CCSD(T)//PBE0-D3(BJ) run on gas-phase reaction Cr(CO)5(OH2) → Cr(CO)4(OH2) + CO (remark: a structure keeps a stray imaginary mode; the program warned about an electronic state) finished: bond dissociation energy at 298 K (as an enthalpy) = 131.5 kJ/mol
CCSD(T)//PBE0-D3(BJ) run on gas-phase reaction As(SH)3 → As(SH)2 + SH (remark: not checked against measurements) finished: bond dissociation energy at 298 K (as an enthalpy) = 234.9 kJ/mol
ωB97M-V//PBE0-D3(BJ) run on gas-phase reaction SnF4(SMe2) → SnF4 + Me2S (remark: not checked against measurements) finished: bond dissociation energy at 298 K (as an enthalpy) = 94.0 kJ/mol, ΔG (298 K, 1 bar) = 49 kJ/mol, ΔG (500 K, 1 bar) = 17 kJ/mol, ΔG (700 K, 1 bar) = -14 kJ/mol
CCSD(T)//PBE0-D3(BJ) run on the gas-phase reaction Al(SiMe3)Cl2 → AlCl2 + SiMe3 (remark: not checked against measurements) finished: bond dissociation energy at 298 K (as an enthalpy) = 301.0 kJ/mol
ωB97M-V//PBE0-D3(BJ) run on the gas-phase reaction Sn(allyl)Me3 → SnMe3 + allyl (remark: not checked against measurements) finished: bond dissociation energy at 298 K (as an enthalpy) = 228.4 kJ/mol, ΔG (298 K, 1 bar) = 180 kJ/mol, ΔG (500 K, 1 bar) = 146 kJ/mol, ΔG (700 K, 1 bar) = 111 kJ/mol
r2SCAN-D4//PBE0-D3(BJ) run on the gas-phase reaction Bi(OEt)3 → Bi(OEt)2 + OEt (remark: not checked against measurements) finished: bond dissociation energy at 298 K (as an enthalpy) = 254.5 kJ/mol
CCSD(T)//PBE0-D3(BJ) run on gas-phase reaction GaH2Ph → GaH2 + Ph (remark: not checked against measurements) finished: bond dissociation energy at 298 K (as an enthalpy) = 370.4 kJ/mol
ωB97M-V//PBE0-D3(BJ) run on gas-phase reaction Hf(NMe2)3(Me-amd) → Hf(NMe2)3 + Me-amd, Me-amd: N,N'-dimethylacetamidinato (remark: not checked against measurements) finished: bond dissociation energy at 298 K (as an enthalpy) = 476.8 kJ/mol, ΔG (298 K, 1 bar) = 419 kJ/mol, ΔG (500 K, 1 bar) = 378 kJ/mol, ΔG (700 K, 1 bar) = 337 kJ/mol
ωB97M(2)//PBE0-D3(BJ) run on gas-phase reaction Hf(SiH3)(NMe2)3 → Hf(SiH3)(NMe2)2 + NMe2 (remark: not checked against measurements) finished: bond dissociation energy at 298 K (as an enthalpy) = 433.8 kJ/mol
r2SCAN-D4//PBE0-D3(BJ) run on gas-phase reaction Fe(C6H6)(cod) → Fe(C6H6) + cod, cod: 1,5-cyclooctadiene (remark: not checked against measurements; the functionals disagree widely) finished: bond dissociation energy at 298 K (as an enthalpy) = 264.8 kJ/mol
r2SCAN-D4//PBE0-D3(BJ) run on the gas-phase reaction Zr(iBu)(NMe2)3 → Zr(NMe2)3 + iBu (remark: not checked against measurements) finished: bond dissociation energy at 298 K (as an enthalpy) = 266.9 kJ/mol
CCSD(T)//PBE0-D3(BJ) run on gas-phase reaction Ti(tBu)(NMe2)3 → Ti(NMe2)3 + tBu finished: bond dissociation energy at 298 K (as an enthalpy) = 246.1 kJ/mol
PBE0-D3(BJ) run on gas-phase reaction As(NiPr2)3 → As(NiPr2)2 + NiPr2 (remark: not checked against measurements) finished: bond dissociation energy at 298 K (as an enthalpy) = 190.0 kJ/mol, reaction entropy at 298 K and 1 bar = 247 J/(mol K)
PBE0-D3(BJ) run on gas-phase reaction HfCl(NMe2)3 → HfCl(NMe2)2 + NMe2 (remark: not checked against measurements) finished: bond dissociation energy at 298 K (as an enthalpy) = 384.7 kJ/mol, reaction entropy at 298 K and 1 bar = 199 J/(mol K)
ωB97M-V//PBE0-D3(BJ) run on gas-phase reaction HfCp2Cl2 → HfCp2Cl + Cl (remark: not checked against measurements) finished: bond dissociation energy at 298 K (as an enthalpy) = 452.6 kJ/mol, ΔG (298 K, 1 bar) = 411 kJ/mol, ΔG (500 K, 1 bar) = 383 kJ/mol, ΔG (700 K, 1 bar) = 356 kJ/mol
ωB97M(2)//PBE0-D3(BJ) run on the gas-phase reaction Mo(NtBu)2H2 → Mo(NtBu)2H + H (remark: not checked against measurements) finished: bond dissociation energy at 298 K (as an enthalpy) = 305.6 kJ/mol
r2SCAN-D4//PBE0-D3(BJ) run on gas-phase reaction YCl → Y + Cl (remark: not checked against measurements) finished: bond dissociation energy at 298 K (as an enthalpy) = 508.8 kJ/mol
ωB97M(2)//PBE0-D3(BJ) run on gas-phase reaction PMe2(NiPr2) → PMe2 + NiPr2 (remark: not checked against measurements) finished: bond dissociation energy at 298 K (as an enthalpy) = 293.3 kJ/mol
ωB97M(2)//PBE0-D3(BJ) run on gas-phase reaction FeCpEt(CO)2 → FeEt(CO)2 + Cp (remark: not checked against measurements; far from the other functionals) finished: bond dissociation energy at 298 K (as an enthalpy) = 424.0 kJ/mol
CCSD(T)//PBE0-D3(BJ) run on gas-phase reaction GaFCl2 → GaCl2 + F (remark: not checked against measurements) finished: bond dissociation energy at 298 K (as an enthalpy) = 509.8 kJ/mol
CCSD(T)//PBE0-D3(BJ) run on gas-phase reaction AlMe2(nBu) → AlMe2 + nBu (remark: not checked against measurements) finished: bond dissociation energy at 298 K (as an enthalpy) = 329.3 kJ/mol
r2SCAN-D4//PBE0-D3(BJ) run on gas-phase reaction MoEt6 → MoEt5 + Et finished: bond dissociation energy at 298 K (as an enthalpy) = 71.7 kJ/mol
r2SCAN-D4//PBE0-D3(BJ) run on gas-phase reaction AsCl2(NCO) → AsCl2 + NCO (remark: not checked against measurements) finished: bond dissociation energy at 298 K (as an enthalpy) = 304.9 kJ/mol
ωB97M-V//PBE0-D3(BJ) run on gas-phase reaction Ru(CO)4(PF3) → Ru(CO)3(PF3) + CO (remark: this method missed its lab check) finished: bond dissociation energy at 298 K (as an enthalpy) = 136.4 kJ/mol, ΔG (298 K, 1 bar) = 92 kJ/mol, ΔG (500 K, 1 bar) = 61 kJ/mol, ΔG (700 K, 1 bar) = 30 kJ/mol
ωB97M-V//PBE0-D3(BJ) run on gas-phase reaction Nb(SiMe3)F4 → NbF4 + SiMe3 (remark: not checked against measurements) finished: bond dissociation energy at 298 K (as an enthalpy) = 196.3 kJ/mol, ΔG (298 K, 1 bar) = 146 kJ/mol, ΔG (500 K, 1 bar) = 109 kJ/mol, ΔG (700 K, 1 bar) = 73 kJ/mol
CCSD(T)//PBE0-D3(BJ) run on the gas-phase reaction Al(SiMe3)3 → Al(SiMe3)2 + SiMe3 (remark: not checked against measurements) finished: bond dissociation energy at 298 K (as an enthalpy) = 278.1 kJ/mol
ωB97M-V//PBE0-D3(BJ) run on gas-phase reaction InMe2Br → InMe2 + Br (remark: not checked against measurements) finished: bond dissociation energy at 298 K (as an enthalpy) = 363.8 kJ/mol, ΔG (298 K, 1 bar) = 324 kJ/mol, ΔG (500 K, 1 bar) = 295 kJ/mol, ΔG (700 K, 1 bar) = 267 kJ/mol
ωB97M(2)//PBE0-D3(BJ) run on the gas-phase reaction Si(CF3)Cl3 → SiCl3 + CF3 finished: bond dissociation energy at 298 K (as an enthalpy) = 358.2 kJ/mol
CCSD(T)//PBE0-D3(BJ) run on gas-phase reaction InMeF2 → InF2 + Me (remark: not checked against measurements) finished: bond dissociation energy at 298 K (as an enthalpy) = 269.3 kJ/mol
r2SCAN-D4//PBE0-D3(BJ) run on gas-phase reaction Ru(tBu-amd)2(CO)2 → Ru(tBu-amd)2(CO) + CO, tBu-amd: N,N'-di-tert-butylacetamidinato (remark: this method missed its lab check) finished: bond dissociation energy at 298 K (as an enthalpy) = 201.5 kJ/mol
r2SCAN-D4//PBE0-D3(BJ) run on gas-phase reaction YCp2(nPr) → YCp2 + nPr (remark: not checked against measurements) finished: bond dissociation energy at 298 K (as an enthalpy) = 264.1 kJ/mol
r2SCAN-D4//PBE0-D3(BJ) run on the gas-phase reaction AlCpCl2 → AlCpCl + Cl (remark: not checked against measurements) finished: bond dissociation energy at 298 K (as an enthalpy) = 463.9 kJ/mol